crystal  case  theory  remark  log10 of the rate constant of the reaction from the adsorbed state in s⁻¹ (250 °C)
bare ruthenium(0001)  reaction Ru(chd)(CO)3 → Ru(chd)(CO)2* + CO* (Ru(chd)(CO)3 = tricarbonyl(1,3-cyclohexadiene)ruthenium) at a full inhibitor layer of (dimethylamino)trimethylsilane (bound by SiMe3(NMe2) → SiC5H14N* + ½ H2; 1.9 per nm²), less one molecule per cell,, at a gas pressure of 10 Pa, in a 1.57 nm² simulation cell  transition-state theory on optB88-vdW//r²SCAN+rVV10  not checked against measurements; the inhibitors move aside, over an unknown barrier; with estimated vibrations  11.9